Calculated properties

interface-adjacent O vacancy in the Al₂O₃/4H-SiC(0001) heterostructure, 5.4 Å inside the a-Al₂O₃ layer, measured from interface 1 with the Si-face (0001) of 4H-SiC, site bonded to 3 Al atoms by TASK (remark: one site in one model; one charge is only metastable; the same calculation in HSE06 missed its lab check) → thermodynamic transition level ε(+1/0) relative to the 4H-SiC valence band maximum -0.61 eV
Cu at the Rh/TaN coincidence phase boundary, (111) plane of Rh against the Ta-terminated (0001) plane of WC-type TaN, solute coverage 1 atom per 1.00 nm², 16:13 coincidence cell, 13.9° rotation, TaN strained 1.5% and 1.5% by RPBE (remark: not checked against measurements; an idealized interface, with no sites tried inside the TaN) → min E_seg vs. substitutional solute in bulk Rh (E_seg < 0: segregation favored) -0.17 eV
3C-SiC, C-site vacancy (V_C), 3C polytype, charge +1, spin 1/2, about Cs symmetry, nucleus: Si with 4 C at 1.88 to 1.89 Å, 5.44 Å from the atom with the most spin, mean of 4 alike by HSE06 hybrid DFT (remark: the isotropic part lacks core polarization) → smallest-magnitude principal value of the ²⁹Si hyperfine tensor -8.35 MHz, intermediate-magnitude principal value of the ²⁹Si hyperfine tensor -8.63 MHz, largest-magnitude principal component of A(²⁹Si) -12.2 MHz
beta-Si3N4 in P63/m, Zr on Si's site by r2SCAN with HSE06 band edges (remark: a further charge may be stable) → maximum stable charge state, q_max 0.00 e
gas-phase dissociative electron attachment e⁻ + Mg(iPr-amd) → Mg + iPr-amd⁻, iPr-amd: N,N'-diisopropylacetamidinato by PBE0-D3(BJ)//ωB97X-D3(BJ) (remark: not checked against measurements) → thermochemical threshold at 0 K 0.75 eV
Ti2AlN in P63/mmc, Cu on N's site by optB86b-vdW on r2SCAN geometries (remark: not checked against measurements) → Cu impurity formation energy, referenced to bulk Cu and N₂ 7.47 eV
the reaction Rh(C2H4)2(acac)(g) + 9/2 CH3CH(CH3)OH(g) → Rh(s) + Hacac(g) + 9/2 CH3C(CH3)O(g) + 4 CH4(g), Hacac: acetylacetone (enol), acac: acetylacetonate by CCSD(T) with measured sublimation enthalpies → ΔH_298K for the reaction -1.67 eV
gas-phase electron-impact dissociative ionization AlH(AsH₃) + e⁻ → H⁺ + Al(AsH₃) + 2e⁻ by B2GP-PLYP-D3(BJ)//ωB97X-D3(BJ) (remark: not checked against measurements; the neutral has a lower form) → thermochemical threshold at 0 K 16.49 eV